Simulation summary

triclinic C₁₀H₉ClO₃ in P1̄; r²SCAN+rVV10; computed min. direct gap: 2.34 eV